Task: estimate the B3LYP-D4/C-PCM result for Si(OH)3-PH2 in water (prior to attack on the bond marked by the dash).
Answer: length of the Si–P bond to the leaving group 2.250 angstrom

Q: What does B3LYP-D4/C-PCM give for SiF3-PH2 in water (prior to attack on the bond marked by the dash)?
A: The length of the Si–P bond to the leaving group is 2.216 angstrom.